Q: What does PBEsol give for an ordered alloy with Sb substituting for 1 of 8 N atoms in Al1 N1 (space group P6_3mc) (wurtzite, charge-neutral Al8N7Sb supercell, space group P3m1, uniaxial tension along [0001], other stress components relaxed)?
A: The true tensile stress (at 1% tensile strain) is 2.98 GPa, the true tensile stress (at 2.5% tensile strain) is 7.29 GPa, the true tensile stress (at 5% tensile strain) is 13.9 GPa, the true tensile stress (at 7.5% tensile strain) is 19.1 GPa, the true tensile stress (at 8.8% tensile strain) is 20.8 GPa and the true tensile stress (at 10% tensile strain) is 21.8 GPa.

Q: What does scalar-relativistic r2SCAN give for an isolated pair of neutral Ag and Te atoms (lowest electronic state found, classical scattering by the repulsive part of the potential, Ag striking Te at rest, by laboratory energy) (remark: not checked against measurements)?
A: The nuclear stopping cross section (at 185 eV) is 492 eV Å², the nuclear stopping cross section (at 554 eV) is 977 eV Å², the nuclear stopping cross section (at 1845 eV) is 1840 eV Å² and the nuclear stopping cross section (at 5536 eV) is 3000 eV Å².

Q: What does HSE06 give for a substitutional nitrogen impurity (N_O) in amorphous Ga2O3 (on a threefold-coordinated O site with Ga neighbors at 1.81, 1.89 and 1.90 Å in the pristine host) (remark: a learned potential made the glass; not checked against measurements, and a related check on crystals missed; a single hole may be bound too weakly; one site in one model)?
A: The effective correlation energy U is -0.04 eV.

Task: estimate the ωB97X-D3(BJ) result for gaseous MoH3Cp.
Answer: dipole moment 3.68 D

Q: What does r2SCAN give for polar orthorhombic (Pca21) HfO2 with Sr on 3.12% of the cation sites and compensating vacancies on 1.56% of the O sites (biaxially strained (+1%) (111) film, single Hf31SrO63 SQS, coherent polarization reversal through the tetragonal structure) (remark: the same calculation in r2SCAN+rVV10 missed its lab check; the tetragonal structure is distorted; real films switch at far lower fields)?
A: The intrinsic coercive field from the path's steepest slope (forward) is 16.3 MV/cm and the intrinsic coercive field from the path's steepest slope (backward) is 7.9 MV/cm.

Task: estimate the HISS result for a-Al2O3/a-InGa3Zn2O8 interface with a nearby oxygen vacancy (interface 2, depth 1.9 Å into a-Al2O3, 2 aluminum neighbors) (remark: one site in one model; shallow levels aren't counted; a lower structure may be missing).
Answer: stable charge across the gap of amorphous InGa3Zn2O8 2 e

Task: estimate the optB88-vdW//rev-vdW-DF2 result for SiH3F* dissociation to SiH2F* + H* on the Ti5Si3(0001) surface exposing both Si and Ti (remark: the same calculation in rev-vdW-DF2 missed its lab check; the saddle has no imaginary mode on a rigid slab; the program warned about an electronic state; the barrier may be too low, as DFT didn't follow the whole path; it probably has a faster way to split; the saddle is mainly another motion than the bond's breaking).
Answer: energy of the transition state relative to the gas-phase reactant -1.90 eV

Task: estimate the ωB97M-V//ωB97X-D3(BJ) result for the gas-phase dissociative electron attachment e⁻ + 4-MeC6H4NH2 → C7H8N (SMILES Cc1ccc([NH])cc1) + H⁻ (parent molecule: 4-methylaniline) (remark: not checked against measurements).
Answer: thermochemical threshold energy at 0 K 3.07 eV

Q: What does rev-vdW-DF2 give for the band of the symmetric N-H stretch of hydrogen-bonded NH2 bonded to Si (6 modes per cell) on β-Si3N4(10-10) with 4.5 NH2/nm² and 4.5 NH/nm² (slab model with a cell area of 1.3 nm²)?
A: The mean length of the stretching bonds is 1.027 Å.

Q: What does ωB97M-V//r2SCAN+rVV10 give for the reaction O-H* + O-SiMe2(NMe2)* → (O)2SiMe2* + HNMe2 (later ligand exchange; following O-H* + SiMe2(NMe2)2 → O-SiMe2(NMe2)* + HNMe2; the grafted Si is bonded to one O of the surface) on amorphous InGaZnO4 surface bearing 6.9 OH groups per nm² (1.16 nm² simulation cell) (remark: not checked against measurements; one patch of a glass that a learned potential made)?
A: The reaction energy (to the separated products, at the best site found) is 0.20 eV.

Q: What does transition-state theory on ωB97M-V//r2SCAN+rVV10 give for the ligand transfer F* + HCl → Cl* + HF, which hands Cl to a top Li atom (originally bonded to 5 F) on LiF(100) (1.18 nm² cell) (remark: r2SCAN+rVV10 missed its lab check on barriers; a lower path may exist)?
A: The log10 of the rate of crossing the barrier in s⁻¹ (from the gas at 1 Torr, per free site, 150 °C) is -5.1, the log10 of the rate of crossing the barrier in s⁻¹ (from the gas at 1 Torr, per free site, 250 °C) is -3.5, the log10 of the rate of crossing the barrier in s⁻¹ (from the gas at 1 Torr, per free site, 350 °C) is -2.5, the log10 of the rate constant of crossing the barrier in s⁻¹ (from the adsorbed state, 150 °C) is 2.0, the log10 of the rate constant of crossing the barrier in s⁻¹ (from the adsorbed state, 250 °C) is 4.0 and the log10 of the rate constant of crossing the barrier in s⁻¹ (from the adsorbed state, 350 °C) is 5.3.

Q: What does r2SCAN give for F_i in a-In-Zn-O (In:Zn = 1:5) (-1 charge state, F as fluoride coordinated to three Zn atoms at 2.04, 2.16 and 2.33 Å) (remark: a learned potential made the glass)?
A: The highest harmonic wavenumber of the defect's atoms, with the host held is 360 cm-1 and the Bader charge of that F is -0.81 e.